| compound | symmetry | method | avg. Bader charge (La) [e] | avg. Bader charge (As) [e] | avg. Bader charge (S) [e] |
|---|---|---|---|---|---|
| La4As3S | Cmmm | r2SCAN+rVV10 | 1.66 | -1.72 | -1.46 |